First-principles data

Q: What does PBEsol give for CaOF (C2/m, #12)?
A: The calculated E$_{gap}$ is 3.68 eV.

Task: estimate the PBEsol result for TaCu$_2$ (Fd$\bar{3}$m, #227) (ε$_{biax}$ = -0.8% in the (110) plane).
Answer: near-Fermi-level density of states (DOS, window half-width ≈ 0.2 eV) 1.700 states/eV per atom, E$_{strained}$ − E$_{unstrained}$ 1.404 meV atom⁻¹ and average in-plane stress (tensile positive) -2.094 GPa

Task: estimate the rev-vdW-DF2 result for Ga$_7$AlTe$_2$Se$_6$ (P3m1, #156) (under uniaxial strain of -2% in the [1$\bar{1}$00] direction).
Answer: orientationally averaged effective hole mass (harmonic average) 0.271 m₀, E$_{strained}$ − E$_{unstrained}$ 2.829 meV atom⁻¹ and longitudinal stress in uniaxial tension (+) or compression (−) -1.589 GPa

Task: estimate the r2SCAN result for RhRu$_7$ (Fm$\bar{3}$m, #225).
Answer: near-Fermi-level density of states (DOS, window half-width ≈ 0.2 eV) 0.954 states/eV per atom

Task: estimate the r2SCAN result for Ca$_4$Zr$_3$O$_{10}$ (I4/mmm, #139) (pressurized to 6 GPa).
Answer: effective mass of electrons 0.53 m₀

Task: estimate the r²SCAN+D3(BJ) result for AsFCl2 (Cm) (at 2 GPa) (remark: doubtful: it relaxed to a cell whose proportions differ from the given one's by over 8%).
Answer: effective mass of electrons 0.87 m₀

Q: What does optPBE-vdW give for RuMoTa4C2N4 (No. 8)?
A: The near-Fermi-level density of states (DOS, window half-width ≈ 0.4 eV) is 0.446 states/eV per atom.

Task: estimate the r²SCAN+rVV10 result for Ga2Al2NSb3 (P3m1) (remark: doubtful: it includes the strain energy of another functional's geometry).
Answer: heat of formation 0.00 eV per atom

Task: estimate the r2SCAN result for Ba2Zn2In (C2/c).
Answer: bulk modulus B$_0$ 29 GPa

Task: estimate the r2SCAN result for Mg4Sn3S7 (Imm2).
Answer: mean atomic volume 21.0 Å^3/atom

Q: What does PBEsol give for CsIrF$_6$ (R$\bar{3}$m, #166) (ε = +1.5% along [0001], all other strain components zero) (remark: doubtful: the average over energy may be far from the value at the Fermi level itself, and can even change the other way)?
A: The near-Fermi-level density of states (DOS, window half-width ≈ 0.2 eV) is 0.971 states/eV per atom.

Q: What does PBEsol give for RbKSc$_2$P$_2$O (I4mm, #107)?
A: The heat of formation is -1.54 eV per atom.